DFT results

We ran HSE12s on orthorhombic SiPb [Ibam, orthorhombic] (on the lattice of SiSn) and found that its calculated band gap is 0.00 eV. We ran HSE on orthorhombic Cu₂MgSiSe₂Te₂ [Fmm2, orthorhombic] and found that its calculated band gap is 1.51 eV.